DFT results

Formula	Method	Remark	Enthalpy change at 298 K from the separated reactants to the singlet activated complex of step 2 of 2 [kJ mol⁻¹]
the gas-phase oxidative addition Ru(CH2CHCHCH2)(CO)2 + SiH2Cl2 → RuH(CH2CHCHCH2)(SiHCl2)(CO)2	PW6B95-D3(BJ)//ωB97X-D3(BJ)	the same calculation in ωB97M-V missed its lab check on activation energies; a far lower saddle may exist	21.8